Computed values

Q: What does r2SCAN+U give for Ni9O8F2 (C2/m) (remark: the magnetic order is undecided)?
A: The μ0M is 0.00 T and the lowest energy among non-FM spin configurations, referenced to FM is -90 meV per magnetic atom.